Calculated properties

## V2CN (P3m1), on the lattice of Ta2CN
r2SCAN results
remark: without LO-TO splitting
maximum zone-center phonon frequency (no LO-TO splitting): 462 cm-1

## SbNTe (P21/c), +3% biaxial strain in the (001) plane, other dimensions held
PET-OMat-S+D3(BJ) (machine-learned potential) results
remark: doubtful: it relaxed to a cell whose proportions differ from the given one's by over 8%; without LO-TO splitting
maximum zone-center phonon frequency (no LO-TO splitting): 2410 cm-1

## GaAl2N3 (I4/mmm), at 20 GPa
PBEsol results
remark: without LO-TO splitting
maximum zone-center phonon frequency (no LO-TO splitting): 768 cm-1

## Ga3AlP2As2 (P3m1), +1.6% uniaxial strain along [1-100]
PBEsol results
remark: without LO-TO splitting
maximum zone-center phonon frequency (no LO-TO splitting): 414 cm-1